Calculated properties

| crystal | space group | theory | result |
|---|---|---|---|
| Tl₄Ho₃ | R-3, rhombohedral | r2SCAN meta-GGA | E_form -0.41 eV per atom |
| AlCdSbTe | Pca2₁, orthorhombic | DD-RSH-CAM with spin-orbit coupling | calculated difference between the lowest direct and fundamental band gaps (E_dir − E_g) in DD-RSH-CAM 0.00 eV |